- the gas-phase reaction AlMe2Et → AlHMe2 + C2H4: ωB97M-V//PBE0-D3(BJ) (remark: this method missed its lab check) single-step barrier height in enthalpy at 298 K 129.4 kJ mol⁻¹, activation Gibbs energy ΔG‡ at 298 K and 1 bar for a single step 141 kJ mol⁻¹, activation Gibbs energy ΔG‡ at 500 K and 1 bar for a single step 146 kJ mol⁻¹, activation Gibbs energy ΔG‡ at 700 K and 1 bar for a single step 151 kJ mol⁻¹
- the gas-phase protolysis HfCl4 + H2O2 → Hf(OOH)Cl3 + HCl: PBE0-D3(BJ)//ωB97X-D3(BJ) (remark: the same calculation in ωB97M-V missed its lab check on activation energies; the saddle lies below the separated products) activation enthalpy at 298 K relative to the separated reactants on the singlet surface -3.2 kJ mol⁻¹